1. HoIrSn (P-62m): r²SCAN imaginary part of the interband dielectric function at 0.5 eV 61, imaginary part of the interband dielectric function at 0.75 eV 25, imaginary part of the interband dielectric function at 1 eV 15, imaginary part of the interband dielectric function at 1.25 eV 16, imaginary part of the interband dielectric function at 1.5 eV 15, imaginary part of the interband dielectric function at 2 eV 13
2. cubic TiS2 (Fd-3m): r²SCAN imaginary part of the interband dielectric function at 0.5 eV 7.9, imaginary part of the interband dielectric function at 0.75 eV 6.3, imaginary part of the interband dielectric function at 1 eV 7.2, imaginary part of the interband dielectric function at 1.25 eV 11, imaginary part of the interband dielectric function at 1.5 eV 14, imaginary part of the interband dielectric function at 2 eV 16
3. Sc2CoZnC (P4/mmm): r²SCAN imaginary part of the interband dielectric function at 3 eV 12, imaginary part of the interband dielectric function at 5 eV 6.7
4. Y2Pt4In3Ge (P-4m2): r²SCAN imaginary part of the interband dielectric function at 0.5 eV 58, imaginary part of the interband dielectric function at 0.75 eV 56, imaginary part of the interband dielectric function at 1 eV 36, imaginary part of the interband dielectric function at 1.25 eV 33, imaginary part of the interband dielectric function at 1.5 eV 26, imaginary part of the interband dielectric function at 2 eV 15
5. Sc6Zn2CO (Fm-3m): r²SCAN imaginary part of the interband dielectric function at 0.5 eV 26, imaginary part of the interband dielectric function at 0.75 eV 20, imaginary part of the interband dielectric function at 1 eV 18, imaginary part of the interband dielectric function at 1.25 eV 15, imaginary part of the interband dielectric function at 1.5 eV 13, imaginary part of the interband dielectric function at 2 eV 15
6. Ca4RhPd2 (R-3m): r²SCAN imaginary part of the interband dielectric function at 0.5 eV 38, imaginary part of the interband dielectric function at 0.75 eV 74, imaginary part of the interband dielectric function at 1 eV 50, imaginary part of the interband dielectric function at 1.25 eV 26, imaginary part of the interband dielectric function at 1.5 eV 22, imaginary part of the interband dielectric function at 2 eV 12
7. Au3Ge2Sb2 (P-1): r²SCAN imaginary part of the interband dielectric function at 3 eV 7.7, imaginary part of the interband dielectric function at 5 eV 3.4
8. Sr4Bi2N (I4/mmm): r²SCAN+rVV10 imaginary part of the interband dielectric function at 3 eV 4.8, imaginary part of the interband dielectric function at 5 eV 6.6
9. La4BCl4 (C2/m): r²SCAN+rVV10 imaginary part of the interband dielectric function at 3 eV 4.5, imaginary part of the interband dielectric function at 5 eV 2.8
10. Y2Pt4InAl3 (P-4m2): r²SCAN imaginary part of the interband dielectric function at 0.5 eV 93, imaginary part of the interband dielectric function at 0.75 eV 71, imaginary part of the interband dielectric function at 1 eV 40, imaginary part of the interband dielectric function at 1.25 eV 28, imaginary part of the interband dielectric function at 1.5 eV 20, imaginary part of the interband dielectric function at 2 eV 13
11. CaGa6 (P4/mmm): r²SCAN imaginary part of the interband dielectric function at 3 eV 23, imaginary part of the interband dielectric function at 5 eV 5.5
12. Sc2FeSnC (P4/mmm): r²SCAN imaginary part of the interband dielectric function at 3 eV 14, imaginary part of the interband dielectric function at 5 eV 7.8
13. Ca5Al2 (R-3m): r²SCAN imaginary part of the interband dielectric function at 0.5 eV 35, imaginary part of the interband dielectric function at 0.75 eV 34, imaginary part of the interband dielectric function at 1 eV 31, imaginary part of the interband dielectric function at 1.25 eV 24, imaginary part of the interband dielectric function at 1.5 eV 22, imaginary part of the interband dielectric function at 2 eV 13
14. ordered In0.875Al0.125 (Fm-3m): r²SCAN imaginary part of the interband dielectric function at 0.5 eV 72, imaginary part of the interband dielectric function at 0.75 eV 29, imaginary part of the interband dielectric function at 1 eV 23, imaginary part of the interband dielectric function at 1.25 eV 37, imaginary part of the interband dielectric function at 1.5 eV 44, imaginary part of the interband dielectric function at 2 eV 13
15. Ni8Ge2Si (C2/m): r²SCAN imaginary part of the interband dielectric function at 3 eV 8.9, imaginary part of the interband dielectric function at 5 eV 9.1
16. Zr6ON5 (C2/m): r²SCAN imaginary part of the interband dielectric function at 0.5 eV 133, imaginary part of the interband dielectric function at 0.75 eV 66, imaginary part of the interband dielectric function at 1 eV 35, imaginary part of the interband dielectric function at 1.25 eV 19, imaginary part of the interband dielectric function at 1.5 eV 11, imaginary part of the interband dielectric function at 2 eV 4.8
17. CrNi2Cu (P4/mmm): r²SCAN imaginary part of the interband dielectric function at 0.5 eV 82, imaginary part of the interband dielectric function at 0.75 eV 88, imaginary part of the interband dielectric function at 1 eV 66, imaginary part of the interband dielectric function at 1.25 eV 54, imaginary part of the interband dielectric function at 1.5 eV 43, imaginary part of the interband dielectric function at 2 eV 29
18. ScNbSi2 (P2/c): r²SCAN imaginary part of the interband dielectric function at 0.5 eV 75, imaginary part of the interband dielectric function at 0.75 eV 50, imaginary part of the interband dielectric function at 1 eV 35, imaginary part of the interband dielectric function at 1.25 eV 25, imaginary part of the interband dielectric function at 1.5 eV 21, imaginary part of the interband dielectric function at 2 eV 19
19. Pt2GaSi2 (P63/mmc): r²SCAN imaginary part of the interband dielectric function at 3 eV 11, imaginary part of the interband dielectric function at 5 eV 7.3
20. Mg2Ag3Al (Cmcm): r²SCAN imaginary part of the interband dielectric function at 3 eV 9.5, imaginary part of the interband dielectric function at 5 eV 2.5
21. La2BeSb4 (P-4m2): r²SCAN+rVV10 imaginary part of the interband dielectric function at 3 eV 14, imaginary part of the interband dielectric function at 5 eV 9.3
22. Pt5B2 (C2/c): r²SCAN imaginary part of the interband dielectric function at 3 eV 11, imaginary part of the interband dielectric function at 5 eV 10
23. MgPd4P2 (Cmmm): r²SCAN imaginary part of the interband dielectric function at 3 eV 11, imaginary part of the interband dielectric function at 5 eV 5.6
24. Zr2CrIn (P4/mmm): r²SCAN imaginary part of the interband dielectric function at 3 eV 22, imaginary part of the interband dielectric function at 5 eV 11
25. Zr3Au5 (P4/mmm): r²SCAN imaginary part of the interband dielectric function at 0.5 eV 41, imaginary part of the interband dielectric function at 0.75 eV 34, imaginary part of the interband dielectric function at 1 eV 31, imaginary part of the interband dielectric function at 1.25 eV 29, imaginary part of the interband dielectric function at 1.5 eV 21, imaginary part of the interband dielectric function at 2 eV 19
26. BaAg2In5 (Immm): r²SCAN imaginary part of the interband dielectric function at 0.5 eV 52, imaginary part of the interband dielectric function at 0.75 eV 52, imaginary part of the interband dielectric function at 1 eV 59, imaginary part of the interband dielectric function at 1.25 eV 48, imaginary part of the interband dielectric function at 1.5 eV 42, imaginary part of the interband dielectric function at 2 eV 22
27. YNi2Al3 (Cmcm): r²SCAN imaginary part of the interband dielectric function at 0.5 eV 50, imaginary part of the interband dielectric function at 0.75 eV 37, imaginary part of the interband dielectric function at 1 eV 24, imaginary part of the interband dielectric function at 1.25 eV 23, imaginary part of the interband dielectric function at 1.5 eV 22, imaginary part of the interband dielectric function at 2 eV 14
28. MgCr4S8 (F-43m): r²SCAN imaginary part of the interband dielectric function at 3 eV 8.4, imaginary part of the interband dielectric function at 5 eV 7.0
29. Ag4Au4In3 (Immm): r²SCAN imaginary part of the interband dielectric function at 0.5 eV 136, imaginary part of the interband dielectric function at 0.75 eV 52, imaginary part of the interband dielectric function at 1 eV 28, imaginary part of the interband dielectric function at 1.25 eV 20, imaginary part of the interband dielectric function at 1.5 eV 16, imaginary part of the interband dielectric function at 2 eV 7.1
30. Mg4Pt2InSi (P-6m2): r²SCAN imaginary part of the interband dielectric function at 0.5 eV 9.9, imaginary part of the interband dielectric function at 0.75 eV 32, imaginary part of the interband dielectric function at 1 eV 17, imaginary part of the interband dielectric function at 1.25 eV 13, imaginary part of the interband dielectric function at 1.5 eV 16, imaginary part of the interband dielectric function at 2 eV 18
31. Rh5Ga2Al (Pbam): r²SCAN imaginary part of the interband dielectric function at 0.5 eV 76, imaginary part of the interband dielectric function at 0.75 eV 71, imaginary part of the interband dielectric function at 1 eV 49, imaginary part of the interband dielectric function at 1.25 eV 40, imaginary part of the interband dielectric function at 1.5 eV 34, imaginary part of the interband dielectric function at 2 eV 29
32. ScCuSi (P21/m): r²SCAN imaginary part of the interband dielectric function at 3 eV 14, imaginary part of the interband dielectric function at 5 eV 9.2